First-principles data

## orthorhombic CoK$_2$O$_3$ (Cmcm)
r2SCAN results
density: 2.57 g/cm³
cohesive energy: 3.81 eV/atom

## rhombohedral AgLuS$_2$ (R-3m)
r2SCAN results
density: 6.96 g/cm³
cohesive energy: 4.76 eV/atom

## CrWO4 (I41md)
r²SCAN+U results
density: 7.76 g/cm³
energy above competing phases: 10 meV/atom

## cubic NaKSiF$_6$ (F-43m)
r2SCAN results
density: 2.73 g/cm³
energy above competing phases: 15 meV/atom
cohesive energy: 4.69 eV/atom

## O3-type RuNaO$_2$
r²SCAN+rVV10 results
density: 6.11 g/cm³
energy above competing phases: 69 meV/atom
cohesive energy: 4.72 eV/atom
states at Fermi level: 0.34 per eV per atom

## tetragonal Mn$_3$PN$_4$ (I-42m)
r2SCAN results
density: 4.81 g/cm³
cohesive energy: 4.68 eV/atom
states at Fermi level: 0.041 per eV per atom

## tetragonal PdY$_2$SrO$_5$ (P4/mbm)
r²SCAN+rVV10 results
density: 6.28 g/cm³
energy above competing phases: 44 meV/atom
cohesive energy: 6.26 eV/atom

## monoclinic Co$_2$TlSbO$_6$ (C2/m)
r²SCAN+rVV10 results
density: 6.20 g/cm³
energy above competing phases: 55 meV/atom
cohesive energy: 4.57 eV/atom

## orthorhombic TaInS$_3$I (Pmmn)
r²SCAN+rVV10 results
density: 5.21 g/cm³
energy above competing phases: 347 meV/atom
cohesive energy: 4.22 eV/atom
states at Fermi level: 0.34 per eV per atom

## monoclinic Na$_3$Rb$_2$IO$_6$ (C2/m)
r²SCAN+rVV10 results
density: 4.33 g/cm³
energy above competing phases: 21 meV/atom
cohesive energy: 3.40 eV/atom

## rhombohedral AcRa$_2$SbO$_6$ (R-3)
r2SCAN results
density: 8.58 g/cm³
energy above competing phases: -70 meV/atom
cohesive energy: 5.34 eV/atom

## monoclinic Pt$_5$FeMn$_3$Zr (Pm)
r2SCAN results
density: 13.98 g/cm³
cohesive energy: 5.57 eV/atom
states at Fermi level: 0.305 per eV per atom

## K4Hf3Sn2S10 (P-1)
r²SCAN+rVV10 results
density: 4.33 g/cm³
energy above competing phases: 7 meV/atom
cohesive energy: 4.73 eV/atom

## tetragonal Cd$_3$Pd$_2$PrCa$_4$ (P4/mmm)
r2SCAN results
density: 5.57 g/cm³
energy above competing phases: 57 meV/atom
states at Fermi level: 0.64 per eV per atom

## hexagonal RhYSi (P-62m)
r2SCAN results
density: 6.82 g/cm³
energy above competing phases: 76 meV/atom
cohesive energy: 5.78 eV/atom
states at Fermi level: 0.27 per eV per atom

## tetragonal FeLaGe$_3$ (I4mm)
r2SCAN results
density: 7.13 g/cm³
energy above competing phases: 32 meV/atom
cohesive energy: 4.49 eV/atom
states at Fermi level: 0.32 per eV per atom

## VWCN (Pmm2)
r2SCAN results
density: 11.35 g/cm³
energy above competing phases: 104 meV/atom
cohesive energy: 6.92 eV/atom
states at Fermi level: 0.13 per eV per atom

## Y5Zr3Ni16As12 (P-62m)
r2SCAN results
density: 7.79 g/cm³
energy above competing phases: -26 meV/atom
cohesive energy: 4.96 eV/atom
states at Fermi level: 0.50 per eV per atom

## LuAuO2 (R-3m)
PBE results
density: 10.43 g/cm³
cohesive energy: 5.56 eV/atom

## monoclinic Sn$_7$Al$_3$ (C2/m)
r2SCAN results
density: 4.96 g/cm³
cohesive energy: 3.28 eV/atom
states at Fermi level: 0.15 per eV per atom

## BaGa2GeS6 (P1)
r²SCAN+rVV10 results
density: 3.90 g/cm³
energy above competing phases: -20 meV/atom
cohesive energy: 4.21 eV/atom
observed: BaGa2GeS6 (trigonal, R3): density = 3.89 g/cm³ (X-ray density)

## Pa2UMo (Fm-3m)
PBE results
density: 15.50 g/cm³
energy above competing phases: 240 meV/atom
cohesive energy: 6.38 eV/atom
states at Fermi level: 2.69 per eV per atom

## monoclinic Ni$_6$Mg$_4$Gd$_5$La$_3$ (Cm)
r2SCAN results
density: 6.49 g/cm³
energy above competing phases: 15 meV/atom
cohesive energy: 3.94 eV/atom
states at Fermi level: 0.79 per eV per atom

## monoclinic FeRaO$_3$ (C2/c)
r²SCAN+U results
density: 7.32 g/cm³

## monoclinic PdLaKO$_3$ (C2/m)
r2SCAN results
density: 5.75 g/cm³
energy above competing phases: -14 meV/atom
cohesive energy: 5.08 eV/atom

## Ce2Lu2O7 (P-4m2)
r2SCAN results
density: 8.04 g/cm³
energy above competing phases: 119 meV/atom
cohesive energy: 6.98 eV/atom

## tetragonal Fe$_6$MnAs (I4/mmm)
r2SCAN results
density: 7.94 g/cm³
cohesive energy: 4.23 eV/atom
states at Fermi level: 0.592 per eV per atom

## rhombohedral Cd$_2$Ba$_3$Sb$_2$Te$_2$ (R-3m)
r²SCAN+rVV10 results
density: 5.68 g/cm³
cohesive energy: 3.53 eV/atom

## monoclinic VFeCs$_2$O$_5$ (P2$_1$)
r2SCAN results
density: 3.99 g/cm³
energy above competing phases: 15 meV/atom
cohesive energy: 5.01 eV/atom

## VSbO5 (Cc)
r²SCAN+U results
density: 5.51 g/cm³
energy above competing phases: 37 meV/atom

## Na5AlO4 (Pmmn)
PBE results
density: 2.42 g/cm³
energy above competing phases: -3 meV/atom
cohesive energy: 3.92 eV/atom

## orthorhombic Ir$_2$Fe$_3$Ta$_5$Sb$_5$ (Imm2)
PBE results
density: 12.21 g/cm³
energy above competing phases: 108 meV/atom
cohesive energy: 5.81 eV/atom
states at Fermi level: 0.93 per eV per atom